Simulation summary

When the (101) surface plane of cupric oxide (CuO) in P4_2/mmc (d_slab = 7.7 Å) is calculated with DFT-LDA, the density of states within about 0.2 eV of the Fermi level is 0.714 states/eV per atom.
We ran r2SCAN+D3(BJ) on NaK3Se2O6 in P-3 and found that its mean electron mass is 1.34 electron masses.
When a neutral C vacancy in TiHfCN in R3m (28-atom cell, from the pure elements) is calculated with MS2 (remark: doubtful: it includes the strain energy of another functional's geometry), the defect formation energy is 1.51 eV.
When Hf substituting for Ti in C54 TiSi2 in Fddd (1 in 12) is calculated with optB88-vdW (remark: doubtful: it includes the strain energy of another functional's geometry), the substitution energy is 0.23 eV.
When a neutral tungsten antisite on the molybdenum site (W_Mo) (next to 3 S and 3 Se) in MoWSSe3 in Cm (24-site supercell, all Δμ = 0 relative to the elemental phases) is calculated with GGA-PBE (remark: doubtful: it includes the strain energy of another functional's geometry), the defect formation energy is 0.21 eV.
We ran PBE+D3(BJ) on a sheet of HfVS4 in P2/m (1 layer) and found that its density of states within about 0.2 eV of the Fermi level is 0.448 states/eV per atom, its spin polarisation near the Fermi level is 91.08 % and its largest spin moment on one atom is 1.026 μB.
When the (11-20) surface of Sn3SeTe2 in P-3m1 (8.7 Å film) is calculated with HSE06@PBE, the electron affinity is 3.80 eV.
We ran PBE+SOC on ordered Ta0.5Nb0.5C in P-6m2 and found that its density of states within about 0.2 eV of the Fermi level is 0.433 states/eV per atom and its mean Fermi velocity is 6.044 10⁵ m/s.
When ordered Sn0.5Ge0.5O2 in Pmn2_1 is calculated with GGA-PBE, the lattice constant a is 3.082 Å, the lattice constant b is 9.332 Å and the lattice constant c is 4.630 Å.
When hcp copper(0001) surface in P6_3/mmc (d_slab = 10.5 Å) is calculated with vdW-DF-cx, the work function is 4.93 eV. Experimentally, Cu (Fm-3m) has a work function of 4.8 eV (photoelectric).
When a neutral cobalt antisite on the nickel site (Co_Ni) in NiCoSi4 in P4/mmm (24-site supercell, all Δμ = 0 relative to the elemental phases) is calculated with PET-OMat-S (machine-learned potential), the defect formation energy is -0.19 eV.
When Ag3Pt(111) surface in Pm-3m (d_slab = 9.3 Å) is calculated with PW91, the density of states within about 0.2 eV of the Fermi level is 0.275 states/eV per atom.